DFT results

Formula & System & Functional & Remark & Result \\
\hline
low-k organosilicate glass (SiCOH) with a 1:3 CH3:Si ratio (Si$_{30}$C$_{10}$O$_{55}$H$_{30}$ supercell) & reaction Si-O + H2S → Si-SH + H-O of one molecule with one Si-O bond, lowest value found among bonds of this type & r2SCAN+rVV10 & this method missed its lab check on reaction energies; the glass is a bond-switching model & ΔE$_{rxn}$ (vs. free molecule + empty glass, negative = favourable) -0.02 eV \\
amorphous Ga-Zn-O with Ga:Zn = 1:1 & Ga atom (bonded to 4 O at 1.84 to 1.89 Å) (the lower in coupling of 2 such), quenched structure 4, no defects & r²SCAN & such values missed their lab check; a learned potential made the glass & quadrupole interaction constant C_Q of the ⁷¹Ga nucleus -10.2 MHz; electric-field-gradient (EFG) asymmetry η 0.08 \\
amorphous In-Ga-O with In:Ga = 1:5 & Ga atom (bonded to 5 O; 3.04 Å from the defect) at interstitial H (charge +1; as a hydroxyl; nearest metals Ga at 2.4 Å, Ga at 2.5 Å, Ga at 2.6 Å, Ga at 3.0 Å and Ga at 3.4 Å) & r²SCAN & such values missed their lab check; a learned potential made the glass & quadrupole interaction constant C_Q of the ⁷¹Ga nucleus 15.7 MHz; electric-field-gradient (EFG) asymmetry η 0.45 \\
freestanding (010)-oriented HfO$_{2}$ thin film 6 cation layers thick, cut from the ferroelectric orthorhombic Pca2_1 phase & polar axis c, 2×1 cell, bare, doped with 2 N for O and 1 O vacancy per 53 Å² cell, dopants in the outermost cation layer at the face with the higher vacuum level before doping & r2SCAN on r2SCAN+rVV10 geometries & the same calculation in r2SCAN+rVV10 missed its lab check; the doped film is only metastable with the dopants in the middle; includes a rearrangement of a face with the dopants in the middle & segregation energy relative to dopants at the film center (negative when segregation is favored) -0.122 eV per N \\